A surface Cu atom (bonded to 9 Cu, and to Al of the adsorbate; 0.1 Å above the adsorbate-free surface's top heavy atom) beside the adsorbed product of the step AlMe2(OiPr) → AlMe(OiPr)* + Me* on clean Cu(111) surface (1.14 nm⁻² coverage) was studied in r2SCAN ΔSCF on r2SCAN+rVV10 geometries (remark: its lab check passed, but had no case like this; the product may have lower forms), where its Cu 2p3/2 core-level binding energy relative to E_F (calibrated against one experimental peak) equals 932.56 eV, its Cu 2p3/2 relative binding energy (substrate line set to zero) equals -0.24 eV, its initial-state contribution to the Cu 2p3/2 core-level shift relative to the substrate peak equals -0.29 eV and its Cu 2p3/2 final-state shift vs. the substrate line equals 0.05 eV.

Within PBEsol, the step running along the [1-11] direction on the (110) facet of Si2W (C11b, no reconstruction, monolayer-high step from the (4 3 -1) vicinal surface, terrace width 13.7 Å, second lowest-energy edge termination in PBEsol at midway chemical potentials, lowest-coordinated atom Si with 5 neighbours, 1 more Si atom per period than bulk crystal and terraces, single Si atom of coordination 9 within 3.13 Å) is found to have an outward displacement from the bulk position normal to the vicinal surface of 0.20 Å and an average relative bond-length change Δd/d_bulk of 1.8 %.